Simulation summary

C11b WSi2 with Ru substituted on W sites at the (103)[010] symmetric tilt grain boundary, solute replacing W at the GB plane, 1.00 nm² of boundary per solute atom / r²SCAN (remark: not checked against measurements) / segregation energy from a substitutional site in bulk WSi2 (negative if bound): -0.12 eV